r²SCAN predicts that KPdHfF7 in Pnna has a me*[001] of 22 mₑ.
r²SCAN gives natisite-type Li₂TiSiO₅ an ab-plane effective electron mass of 2.3 mₑ and a me*[001] of 8.6 mₑ.
r²SCAN+rVV10 gives C₇H₅ClO₂Ru in P2₁/c an electron effective mass along b of 11 mₑ, an electron effective mass me* at 3° from the (001) normal of 13 mₑ and an electron effective mass along a direction 3° from [100] of 17 mₑ.
r²SCAN+U gives BaMgCo₂F₈ in P1̄ a me* at 16° from [11̄1] of 2.5 mₑ, a me* at 15° from [111] of 3.4 mₑ and a me* at 27° from [101̄] of 7.0 mₑ.